Simulation summary

Crystal  Space group  System  Theory  Result
ordered In0.75Ga0.25N  P3m1, no. 156  neutral indium-site vacancy (site 1 of 6), 48 atoms/cell  DFT (PBEsol)  mean outward shift of the defect site's first shell of neighbours 0.149 Å; largest shift of a host atom 0.193 Å
CdAl  R-3m  (10-10) surface, 5.1 Å film  PBEsol+D3(BJ)  work function 4.02 eV
BiTeF  P63mc, no. 186  substitutional antimony impurity at the tellurium site, 1 in every 8 substituted  r²SCAN+D3(BJ)  lattice constant a 4.196 Å; lattice constant c 10.38 Å; mean distance from the doped site to its 3 nearest neighbours 2.965 Å; change in volume per atom -2.258 %
4H-Ge  P63/mmc  (0001) surface, 13.4 Å film, hydrogen-capped  r2SCAN meta-GGA  ionization potential 4.45 eV
Mn2Al5  P4/mbm  -  PET-OMat-S (machine-learned potential)  volume 14.6 Å³ per atom
ordered Sc0.5In0.5N  R-3m, no. 166  neutral scandium-on-indium antisite defect, 28 atoms/cell  mBJ  calculated widest gap near the Fermi level 2.578 eV; calculated gap between filled and empty levels 2.578 eV
Y2Sc2AlIn3N8  P2, no. 3  -  DFT (PBE)  density 6.166 g/cm³; mean distance to the nearest neighbour 2.231 Å; lattice constant a 5.662 Å; lattice constant b 6.639 Å; lattice constant c 5.682 Å; β of the conventional cell 108.7 °
La2O2Se  C2/m, no. 12  ε_biaxial = +1%, strain plane (10-10)  HSE06@PBE  calculated widest gap near the Fermi level 3.390 eV; calculated gap between filled and empty levels 3.390 eV
NbMo2ReS8  Pm, no. 6  -  PBE+D3(BJ)  lattice constant a 7.010 Å; lattice constant b 3.169 Å; lattice constant c 9.471 Å; density 5.800 g/cm³; mean distance to the nearest neighbour 2.397 Å; β of the conventional cell 98.08 °
TiTaAl4  Amm2  Pb substituting for Al (site 2 of 4), 1 in 24  PET-OMAD-S (machine-learned potential)  substitution energy 2.06 eV
VWN2 (100) surface  Imm2, no. 44  t_film = 8.5 Å  DFT (PBE)  work function 4.46 eV
zinc-blende CdSe (110) surface  F-43m, no. 216  t_film = 8.8 Å  DFT (PBE)  surface energy 0.26 J/m²